{"compound": "hydroxylated MgO(111), with 13.1 bridging OH per nm²", "system": "N atom (in C6H6N; bonded to H and C, and to 3 Mg of the surface; donating 2 H bonds to O) of the adsorbed product of the step OH* + aniline → NHPh* + H2O, coverage 1.09 per nm²", "method": "PBEsol ΔSCF on r²SCAN+rVV10 geometries", "remark": "not checked against measurements; the product may have lower forms", "N 1s BE shift (ref. N bonded to 2 H and C in PhNH2 gas) [eV]": -5.13}
{"compound": "Ni(CH2CHCH2)Cp adsorbed on Ni(111)", "method": "r²SCAN+rVV10//rev-vdW-DF2", "remark": "the same calculation in rev-vdW-DF2 missed its lab check on binding energies", "Gibbs adsorption energy within the harmonic approximation at 200 °C and 10 Pa [eV]": 0.05, "Gibbs adsorption energy within the harmonic approximation at 300 °C and 10 Pa [eV]": 0.31, "Gibbs adsorption energy within the harmonic approximation at 400 °C and 10 Pa [eV]": 0.57}
{"compound": "Rh(111) slab with a single Br-for-Rh substitution at 2.2 Å depth", "method": "rev-vdW-DF2", "perpendicular height of bromine measured from the outermost atoms of the clean surface [Å]": -1.73, "Br displacement from the ideal lattice site [Å]": 0.46, "nearest-neighbor Br–Rh distance [Å]": 2.44, "net charge on bromine (Bader partitioning) [e]": 0.00, "maximum displacement of the host atoms [Å]": 0.24}
{"compound": "Mo(NH)I2 adsorbed on Mo/N-terminated β-Mo2N(001)", "method": "optB88-vdW//rev-vdW-DF2", "remark": "the same calculation in rev-vdW-DF2 missed its lab check; the program warned about an electronic state; some starts fell apart, so it may be short-lived", "formation energy taking Mo(s), HI(g), NH3(g) and H2(g) as the reference states [eV]": -4.27}
{"compound": "low-density non-crystalline InGaZnO4 (mass density 5.53 g/cm³)", "system": "O atom (bonded to 1 In and 2 Ga; to 1 In and 3 Ga without the defect; 2.89 Å from the defect) at interstitial H (charge +1; as a hydroxyl; nearest metals Zn at 2.5 Å, Ga at 2.7 Å, In at 2.8 Å, Zn at 2.9 Å and Zn at 3.0 Å)", "method": "HSE06 on r²SCAN geometries", "remark": "such values missed their lab check; a learned potential made the glass", "oxygen-17 quadrupolar coupling C_Q [MHz]": 4.24}
{"compound": "Cl-covered monoclinic HfO2(-111), 9.2 Cl atoms/nm²", "system": "ligand transfer Cl* + Sn(acac)2 → acac* + SnCl(acac), which hands acac to a top Hf atom (originally bonded to 4 O and 3 Cl), 1.31 nm² cell", "method": "rev-vdW-DF2//r²SCAN+rVV10", "remark": "r2SCAN+rVV10 missed its lab check on barriers; a far lower form of the product probably exists; a lower path may exist; includes the strain of a crowded layer; the saddle may be that of another motion", "backward barrier from the adsorbed product state [eV]": 1.36}
{"compound": "gas-phase ion-pair formation e⁻ + BH2(NHMe) → BH(NHMe)⁺ + H⁻ + e⁻", "method": "CCSD(T)//ωB97X-D3(BJ)", "remark": "not checked against measurements", "thermochemical threshold E_th(0 K) [eV]": 10.43}
{"compound": "monoclinic ZrO2", "space_group": "P21/c", "system": "Rh on Zr's site, net spin 2 μB at charge +1 and 1 μB at charge 0", "method": "DD-r²SCAN + one-dimensional multiphonon theory with HSE06 coupling", "remark": "the host also self-traps holes; such values missed their lab check badly, and real capture can be far faster", "σ_p (direct multiphonon, 300 K, q = 0) [cm²]": 1.6e-16}
{"compound": "amorphous Si3N4 with 4.3 NH2 and 4.3 NH per nm²", "system": "reaction N-H* + HfI4 → N-HfI3* + HI at a full inhibitor layer of acetylacetone (enol) (bound by Hacac + NH2* → C5H7O2* + NH3; 3.4 per nm²), less one molecule per cell,, 1.16 nm² cell, gas at 10 Pa", "method": "transition-state theory on HSE06-D3(BJ)//r²SCAN+rVV10", "remark": "not checked against measurements; from a constrained structure, not a true saddle; its edge-sharing tetrahedra may be unusually reactive; one patch of a glass that a learned potential made; the slab has a lower form; with estimated vibrations", "log10 of the rate constant from the adsorbed state in s⁻¹ at 250 °C": -14.5}
{"compound": "Si40C44H60 model of a-SiC:H at 42 at% H", "system": "reaction Si-H + HCl → Si-Cl + H2 of one molecule with one Si-H bond, at one 1.48 Å bond picked as typical, with the attacked Si bonded to H at 1.48, C at 1.92, C at 1.93 and C at 2.03 Å, and the leaving H to 1 Si", "method": "PBE0-D3(BJ) on r²SCAN+rVV10 geometries", "remark": "not checked against measurements; the glass is a bond-switching model", "energy of the pre-reaction complex relative to the gas-phase molecule and the bare glass [eV]": 0.17}
{"compound": "fully dehydroxylated α-quartz SiO2(0001) surface terminated by siloxane bridges", "system": "reaction BCl3 → BCl2* + Cl* (dissociative adsorption), 1.44 nm² cell", "method": "r²SCAN+rVV10", "remark": "not checked against measurements; may be largely strain", "reaction energy relative to the separated reactants [eV]": 2.71}
{"compound": "the reaction MoO(acac)2(OH)* → MoO2(acac)2* + H* on Mo(321)", "system": "acac: acetylacetonate", "method": "RPBE//rev-vdW-DF2", "E_a from the adsorbed reactant [eV]": 0.42}
{"compound": "the gas-phase dissociative electron attachment e⁻ + ZrEt → Zr⁻ + C2H5", "method": "B2GP-PLYP-D3(BJ)//ωB97X-D3(BJ)", "remark": "not checked against measurements; a ground state's spin is unsure; an atom's spin-orbit lowering may be too small", "thermochemical threshold E_th(0 K) [eV]": 2.11}
{"compound": "the aqueous equilibrium [Cu(NH3)(H2O)2]⁺ ⇌ [Cu(NH3)(OH)] + H2O + H⁺", "method": "PBE0-D3(BJ)/SMD//B3LYP-D4 with 12 explicit outer waters", "remark": "the same calculation in ωB97M-V/SMD missed its lab check; the method's mean absolute error on like measurements is 2.2 log units", "dissociation constant (pKa, 25 °C)": 4.5}
{"compound": "gaseous Pt(C2H4)(CO)2", "system": "name: dicarbonyl(ethylene)platinum", "method": "ωB97M-V without VV10//ωB97X-D3(BJ)", "permanent dipole moment (PDM) [D]": 0.69}
{"compound": "Cl-covered Si(001)-2×1, strained by +3.0% in its plane", "system": "reaction SiCl2(g) + Cl* → SiCl3* (insertion in a surface bond) at a surface Si atom, 2.51 nm² cell", "method": "RPBE//r²SCAN+rVV10", "remark": "not checked against measurements", "adsorption energy before reaction (negative if bound) [eV]": 0.15, "reaction energy relative to the separated reactants [eV]": -0.50}
{"compound": "TiO2", "space_group": "P42/mnm", "system": "(110) surface, rutile-type structure, 16.3 Å slab, relaxed in the 1×1 cell, cut between atomic planes 0.71 Å apart, with O outermost on both sides, for the outermost O atom", "method": "DFT (r2SCAN)", "remark": "may depend on the slab's thickness", "outward displacement from the ideal bulk position [Å]": -0.01, "in-plane displacement from the bulk position [Å]": 0.01, "QTAIM atomic charge [e]": -1.03, "shortest oxygen-titanium distance [Å]": 1.819}
{"compound": "bare Ru(0001) slab", "system": "tetrakis(dimethylamido)hafnium adsorbed on a full inhibitor layer of CF3COOH (bound by CF3COOH → C2O2F3* + ½ H2; 6.3 per nm²), less one molecule per cell,, 1.57 nm² cell", "method": "transition-state theory on rev-vdW-DF2//r²SCAN+rVV10", "remark": "not checked against measurements; the adsorbed precursor is ionized, so this holds only at about one per cell; with estimated vibrations", "k_B T² d ln k_des/dT for molecular desorption at 250 °C [eV]": 0.65, "log10 of the molecular desorption rate constant in s⁻¹ at 150 °C": 11.4, "log10 of the molecular desorption rate constant in s⁻¹ at 250 °C": 12.9}
{"compound": "an isolated pair of neutral Ca and Pd atoms", "system": "lowest electronic state found, head-on collision, by centre-of-mass energy", "method": "scalar-relativistic ωB97M-V", "remark": "not checked against measurements", "internuclear separation at closest approach for E = 1000 eV [Å]": 0.587, "internuclear separation at closest approach for E = 3000 eV [Å]": 0.4005}
{"compound": "gaseous CoF(CO)", "system": "name: carbonylfluorocobalt", "method": "binary-encounter-Bethe (BEB) theory on Hartree-Fock orbitals with an ωB97M-V threshold", "remark": "not checked against measurements; Hartree-Fock's electronic state may differ from DFT's", "maximum total electron-impact ionization cross section [Å²]": 6.22, "electron ionization (EI) cross-section peak energy [eV]": 112}
{"compound": "ligand dissociation step Ir(hfac)(CO)(a) → Ir(CO)(a) + hfac(a) at the (211) face of Ir", "system": "hfac: hexafluoroacetylacetonate", "method": "RPBE//rev-vdW-DF2", "remark": "this method puts whole depositions too far uphill", "ΔE of reaction with adsorbates at infinite separation [eV]": -0.86}
{"compound": "the aqueous equilibrium [Zn(H2O)6]²⁺ + C2H3N ⇌ [Zn(C2H3N)(H2O)5]²⁺ + H2O", "system": "ligand, in any protonation state: acetonitrile", "method": "r²SCAN-D4/SMD//B3LYP-D4 with 12 explicit outer waters", "remark": "the same calculation in ωB97M-V/SMD missed its lab check; the method's mean absolute error on like measurements is 1.9 log units", "binding constant expressed as log10 K at 25 °C": 1.6}
{"compound": "gaseous MoHF", "system": "name: fluorohydridomolybdenum", "method": "ωB97M-V//ωB97X-D3(BJ)", "lowest-energy spin multiplicity": 5}
{"compound": "gas-phase ion-pair formation e⁻ + Ir(MeCp)(CO) → Ir(MeCp)⁻ + CO⁺ + e⁻", "method": "r²SCAN-D4//ωB97X-D3(BJ)", "remark": "not checked against measurements; a ground state's spin is unsure", "thermochemical threshold E_th(0 K) [eV]": 16.02}
{"compound": "bare NiSi(010), in the setting Pnma, whose b is the shortest axis", "system": "O atom (bonded to C, and to Si of the surface) of intact adsorbed CO2, coverage 0.89 per nm²", "method": "RPBE ΔSCF on r²SCAN+rVV10 geometries", "remark": "its lab check passed, but had no case like this; the thin slab distorts; the surface is metastable, as it has a lower form", "O 1s core-level binding energy relative to E_F (calibrated against one experimental peak) [eV]": 531.33}
{"compound": "Y adatom on Al/Y-terminated D019 Al3Y(10-10)", "system": "ideal cut, lowest-energy termination", "method": "DFT (r2SCAN)", "remark": "this method missed its lab check on pure metals' adatoms; uses lower magnetic states in which it wasn't relaxed", "migration barrier along [001] [eV]": 1.93, "E_a of diffusion ∥ [001], formation energy included, stoichiometric crystal at 300 °C [eV]": 3.64}
{"compound": "SiCl3F* on the Si-terminated RhSi(011) surface (MnP structure type, axes b < a < c)", "method": "rev-vdW-DF2", "r(F–Si) within the adsorbate [Å]": 1.59, "r(Si–Cl) within the adsorbate [Å]": 2.03}
{"compound": "HfSi", "space_group": "Pnma", "system": "Si vacancy", "method": "RPBE + transition-state theory with r²SCAN vibrations", "remark": "the same calculation in r2SCAN missed its lab check on diffusion in compounds", "lg D of the migrating defect in the [001] direction (c axis), D in cm² s⁻¹, 300 °C": -29.4}
{"compound": "the aqueous cleavage of the Si-N bond of Si(NH2)3-NH2 (a cluster model of silicon nitride) by two HF", "system": "3 further explicit waters, etchant at 1 mol/L, its parts already together, associative path", "method": "ωB97M-V/C-PCM//B3LYP-D4", "remark": "this method missed its lab check", "relative Gibbs energy of the pre-reactive complex (25 °C, separated reactants as zero) [kJ/mol]": -4.5, "Gibbs free energy of the first transition state (Si-F bond formation) relative to the separated reactants at 25 °C [kJ/mol]": 3.1, "relative Gibbs energy of intermediate 1 (adduct, 25 °C, separated reactants = 0) [kJ/mol]": -47.2, "Gibbs free energy change from the isolated reactants to the second transition state (involving 2 H transfers) at 25 °C [kJ/mol]": -41.0, "Gibbs free energy of the second intermediate (adduct) relative to the separated reactants at 25 °C [kJ/mol]": -73.1, "free energy of the third transition state (Si-N bond breaking) with respect to the isolated reactants at 25 °C [kJ/mol]": -40.9}
{"compound": "gaseous Ru(CO)4(NH3)", "system": "name: amminetetracarbonylruthenium", "method": "binary-encounter-Bethe (BEB) theory on Hartree-Fock orbitals with an ωB97M-V threshold", "remark": "not checked against measurements; Hartree-Fock's electronic state may differ from DFT's", "Maxwellian EII rate coefficient at kT_e = 2 eV [m³/s]": 9e-16, "Maxwellian EII rate coefficient at kT_e = 3 eV [m³/s]": 4.9e-15, "Maxwellian EII rate coefficient at kT_e = 5 eV [m³/s]": 2.4e-14, "Maxwellian EII rate coefficient at kT_e = 10 eV [m³/s]": 1.2e-13}
{"compound": "Zn in place of one Al atom 2.7 Å below the Al-terminated γ-TiAl(110) surface", "system": "indices of the four-atom cell", "method": "RPBE on rescaled rev-vdW-DF2 geometries", "remark": "the same calculation in rev-vdW-DF2 missed its lab check on pure metals", "Zn_Al defect formation energy with chemical potentials from solid Zn and solid Al [eV]": 0.42, "seg. energy (ref. like site at depth 5.5 Å, negative favors this site) [eV]": -0.01}
{"compound": "Cu2MgLa2", "space_group": "P4/mbm", "system": "r2SCAN structure", "method": "DFT (PBEsol)", "v_F (Fermi-surface average) [×10⁵ m/s]": 3.52}